First-principles data

1. InHfZr2N4 (indium hafnium zirconium nitride) (P2/m): SevenNet-l3i5 (machine-learned potential) Hill shear modulus 85.38 GPa, VRH Young's modulus 226.3 GPa, ν_VRH 0.325, longitudinal wave velocity of the polycrystalline aggregate 6.114 km/s, aggregate shear-wave velocity VS 3.112 km/s, Debye temperature derived from elastic moduli 447.1 K
2. In2GaB2P4N (Imm2): PET-MAD-S 1.6 (machine-learned potential) Hill shear modulus 63.21 GPa, VRH Young's modulus 157.5 GPa, ν_VRH 0.246, longitudinal wave velocity of the polycrystalline aggregate 6.312 km/s, aggregate shear-wave velocity VS 3.663 km/s, Debye temperature derived from elastic moduli 478.5 K
3. YSc4GaN6 (yttrium scandium gallium nitride) (P3m1): MACE-MPA-0 (machine-learned potential) Hill shear modulus 120.9 GPa, VRH Young's modulus 297.2 GPa, elastic constant C11 359.4 GPa, elastic constant C12 103.8 GPa, elastic constant C13 82.64 GPa, elastic constant C33 390.6 GPa
4. RbBe4As3 (rubidium beryllium arsenide) (P4/mmm): DFT (r2SCAN) Hill shear modulus 35.45 GPa, VRH Young's modulus 85.90 GPa, elastic constant C11 141.7 GPa, elastic constant C12 6.90 GPa, elastic constant C13 21.06 GPa